Calculated properties

cubic argentous oxide
functional: LDA (VWN)
remark: doubtful: the gap is so narrow that the bands may be crossed or inverted
computed minimum direct band gap: 0.026 eV
observed: band gap = 1.35 eV (approximate)

MgGa2GeN4 (I-4)
functional: GLLB-SC
computed minimum direct band gap: 3.454 eV

ideal β-cristobalite germanium oxide
functional: WC
computed minimum direct band gap: 2.117 eV
observed: GeO2 (rutile, P42/mnm): optical gap = 5.35 eV (direct-allowed transition)

CuAsF4 (R-3m)
functional: HSE03
computed minimum direct band gap: 1.854 eV

PbSi5C6 (P3m1), -2.4% biaxial strain in the (0001) plane
functional: GFN1-xTB (tight binding)
computed minimum direct band gap: 2.197 eV

InGaPSb (Pmm2, no. 25), (001) in-plane biaxial strain of +2%
functional: DFT-r2SCAN
remark: doubtful: the gap is so narrow that the bands may be crossed or inverted
computed minimum direct band gap: 0.037 eV

Sc2Y2Al3N7 (Cm)
functional: DFT-PBEsol
computed minimum direct band gap: 1.399 eV

Ba2ZrTiO6 (P4mm), -1.2% biaxial strain in the (001) plane
functional: PBEsol+U
computed minimum direct band gap: 2.647 eV

palladium thiophosphate (P-3m1, no. 164), (0001) in-plane biaxial strain of -1.5%
functional: PBE0@PBE
computed minimum direct band gap: 3.436 eV

zircon-type scandium orthophosphate, (001) in-plane biaxial strain of +0.5%
functional: rSCAN
computed minimum direct band gap: 5.403 eV

AuAlSe2 (gold aluminum selenide) (Pmn21, no. 31), +2.4% strain applied along the [100] axis
functional: GW (G0W0@PBEsol)
computed minimum direct band gap: 1.025 eV

In2GaP3 (indium gallium phosphide) (Imm2, no. 44)
functional: DFT-PBEsol
computed minimum direct band gap: 0.809 eV

Sn5S3Se7 (P3m1), -3% biaxial strain in the (0001) plane
functional: HSE06@PBE
computed minimum direct band gap: 1.567 eV

Li2Co3NbO8 (lithium cobalt niobium oxide) (R-3m, no. 166), -3% strain applied along the [1-100] axis
functional: r²SCANh
computed minimum direct band gap: 2.820 eV

Ga4SeS3 (P3m1), +1.5% biaxial strain in the (0001) plane, other dimensions held
functional: PBEsol+D3
computed minimum direct band gap: 1.036 eV

tungsten disulphide, sheet, in-plane uniaxial ε = +2%, ⊥ shortest lattice translation
functional: HSE06@PBE
computed minimum direct band gap: 2.356 eV